Calculated properties

RhRuVZn (F4̄3m) by WC => density of states within about 0.2 eV of the Fermi level 0.250 states/eV per atom, mean Fermi velocity 3.099 10⁵ m/s
In4SiGe3O14 (P1) by DFT-PBEsol => elastic Debye temperature 435.2 K
Au₂SbTl (Pm) by hybrid DFT (HSE06) (remark: doubtful: it includes the strain energy of another functional's geometry) => energy of formation 0.00 eV/atom
Ca₂PdZn₃ (R3̄m) by DFT-PBEsol => resistivity times mean free path, ρλ (in the basal plane) 9.250 10⁻¹⁶ Ω m², resistivity times mean free path, ρλ (along c) 10.81 10⁻¹⁶ Ω m², Poisson's ratio (Hill average) 0.304, longitudinal speed of sound in a polycrystal 4.380 km/s, transverse speed of sound in a polycrystal 2.324 km/s, elastic Debye temperature 291.6 K
F₆KTa (R3̄m) by DFT-PBEsol (remark: doubtful: two programs disagree under PBEsol) => lowest optical phonon at the zone centre (negative if imaginary) -27.01 cm⁻¹
As₃ScSe₆ (R3m) by r²SCAN+D3(BJ) (remark: without LO-TO splitting) => top optical phonon 302 cm-1
Cd₄S₃Se₂Zn (R3m) by Stillinger-Weber (force field) (remark: without LO-TO splitting) => top optical phonon 421 cm-1
AcRb₂Se₄Y (P2/m) by rMGGAC (remark: doubtful) => mean electron mass 0.58 m_e
Ti4V2C3 (P31m) by hybrid DFT (HSE06) (remark: without LO-TO splitting) => top optical phonon 696 cm-1
Cu₄RuTa (F4̄3m) by hybrid DFT (HSE06) => energy of formation 0.03 eV/atom
GaSSeTl (P6₃mc) by r²SCAN+D3(BJ) (remark: without LO-TO splitting) => top optical phonon 296 cm-1
Ga₂MgSSeTe₂ (P1) by DFT (r2SCAN) => energy of formation -0.79 eV/atom